{"compound": "FeMnYGe2", "space_group": "F222", "method": "r²SCAN", "remark": "doubtful: it includes the strain energy of another functional's geometry", "mixing energy relative to YMn2Ge2 and YFe2Ge2 in the I4/mmm structure [meV/atom]": -32.12}